Q: What does learned potential, on a structure that it relaxed and DFT didn't give for the InCu2Hf2(001) surface (#127)?
A: The MLIP adsorption energy E_ads of Cl at the MLIP-relaxed geometry is -3.17 eV, the MLIP adsorption energy of OH (MLIP-relaxed structure) is -2.54 eV and the chlorine adsorption energy minus OH adsorption energy, relaxed and evaluated with a machine-learning interatomic potential is -0.63 eV.